Co_Si substitutional defect at the (113) twin boundary in C54-type TiSi2, most stable site, one solute atom per 0.72 nm², with a the shortest axis and c the longest by DFT (r2SCAN) → shortest Co-Si distance from the solute 2.22 Å, shortest Co-Ti distance from the solute 2.57 Å, Bader charge of the Co solute -1.07 e, Hirshfeld magnetic moment of the Co solute 0.00 μB, Voronoi volume of the Co solute 11.3 Å³